{"compound": "Zr4O4TeS3", "space_group": "Cm, monoclinic", "method": "r2SCAN+D3(BJ)", "average bond length from Te to its 16 closest atoms [angstrom]": 3.257, "average bond length from S to its 16 closest atoms [angstrom]": 3.164}